## CH3O adsorbed on Ru(0001) precovered with 0.6 cymene per nm², 1.59 nm² cell, cymene: p-cymene
optB88-vdW//rev-vdW-DF2 results
remark: the same calculation in rev-vdW-DF2 missed its lab check on clean surfaces; the clean surface's cell may differ in width
change in adsorption energy from the clean surface (positive if weaker): 0.07 eV

## amorphous Ga2O3 (a-Ga2O3), Ga atom (bonded to 4 O; 3.22 Å from the defect) at interstitial H (charge -1; as H on metal; nearest metals Ga at 1.6 Å, Ga at 2.3 Å, Ga at 3.0 Å, Ga at 3.1 Å and Ga at 3.2 Å)
LAK on r2SCAN geometries results
remark: such values missed their lab check; a learned potential made the glass; usually not the lowest form at this charge
quadrupole coupling C_Q of ⁷¹Ga: -18.0 MHz

## zinc blende ZnS with Mg on 50% of the cation sites, stress-free, one quasi-random Zn24Mg24S48 cell
HSE06 on r2SCAN+rVV10 geometries results
remark: this method missed its lab check
theoretical band gap (counting any defect levels): 3.91 eV

## Ru2Al3 (I4/mmm), K on Ru's site
r2SCAN results
remark: not checked against measurements; may not be converged with the cell's size
solution energy (against bulk K and bulk Ru): 6.93 eV

## P-4m2 phase of InAlP2 with magnesium substituted for 6.25% of its aluminum atoms (6.8×10²⁰ dopants per cm³), periodically doped ordered alloy, neutral impurities, r2SCAN cell parameters from before doping, excluding SOC
TASK on r2SCAN geometries results
remark: the same calculation in HSE06 missed its lab check
optical effective mass along c (undoped host with as many holes in rigid bands): 0.723 m_e
optical effective mass perpendicular to c (undoped host with as many holes in rigid bands): 0.613 m_e

## hafnium orthosilicate (I41/amd), lanthanum substitutional on hafnium, charge 0, spin 1/2, about C1 symmetry, nucleus: O with 1 Si at 1.59 Å, 1 Hf at 2.11 Å and 1 La at 2.45 Å, 2.41 Å from the atom with the most spin
HSE06 results
remark: the defect's images may have set the spin's place
principal ¹⁷O hyperfine value (smallest in size): 10.6 MHz
principal ¹⁷O hyperfine value (middle in size): 10.8 MHz
principal ¹⁷O hyperfine value (largest in size): -37.1 MHz
core-polarization part of the isotropic ¹⁷O hyperfine coupling: 13.3 MHz

## (001) silicon with HfO2 over an interlayer of SiO2, Si atom (bonded to 1 O at 1.68 Å and 3 Si at 2.39 to 2.49 Å; 1.3 Å from the defect's centre; 0.3 Å into the Si from the Si/SiO2 interface at the channel's upper face) at an O vacancy (charge 0; 0.1 Å into the amorphous SiO2 from the Si/SiO2 interface at the channel's upper face) in a stack
HSE06 ΔSCF results
remark: atoms' shifts narrowly missed their lab check; one small model of the interface; the frozen core made Si's shifts 12% too large in test molecules
core-level Si 2p binding-energy shift (relative to the same atom without the defect): -0.65 eV

## AlF3/α-AlF3(01-12) with one AlF3 unit added, ligand transfer F* + Zn(CH3)2 → CH3* + ZnF(CH3), which hands CH3 to the added Al atom (originally bonded to 5 F), 1.92 nm² supercell
transition-state theory on HSE06-D3(BJ)//r2SCAN+rVV10 results
remark: r2SCAN+rVV10 missed its lab check on barriers; the products lie above the transition state
log10 of the rate of crossing the barrier in s⁻¹ (from the gas at 1 Torr, per free site, 150 °C): -4.4
log10 of the rate of crossing the barrier in s⁻¹ (from the gas at 1 Torr, per free site, 250 °C): -3.2
log10 of the rate of crossing the barrier in s⁻¹ (from the gas at 1 Torr, per free site, 350 °C): -2.4
log10 of the rate constant of crossing the barrier in s⁻¹ (from the adsorbed state, 150 °C): -2.3
log10 of the rate constant of crossing the barrier in s⁻¹ (from the adsorbed state, 250 °C): 0.8
log10 of the rate constant of crossing the barrier in s⁻¹ (from the adsorbed state, 350 °C): 2.9